Calculated properties

SevenNet-0 (machine-learned potential) gives Y3InS6 (Cmc21, No. 36) an average volume per atom of 24.0 A^3/atom.
DFT (PBEsol) predicts that TaNbRu2Co2 (Imm2, No. 44) has an average volume per atom of 13.7 A^3/atom.
r2SCAN+rVV10 gives Fe6C3N2 (R-3m, No. 166) an average volume per atom of 9.0 A^3/atom.
DFT (PBEsol) predicts that Bi2RuTiO6 (C2/m) has an average volume per atom of 12.3 A^3/atom.
HSE06 hybrid DFT predicts that MgLa2SiO6 (R-3, No. 148) (under biaxial strain of -3.6% in the (0001) plane) has an average volume per atom of 10.4 A^3/atom.
CHGNet 0.3.0 (machine-learned potential) gives high-temperature barium metasilicate an average volume per atom of 16.8 A^3/atom.
r2SCAN+D3(BJ)-ATM gives TaSe5 (Cmcm) an average volume per atom of 25.0 A^3/atom.
MEAM (force field) predicts that Co4Cu3 (I4/mmm, No. 139) (uniaxially strained by -2% along [100]) has an average volume per atom of 11.4 A^3/atom.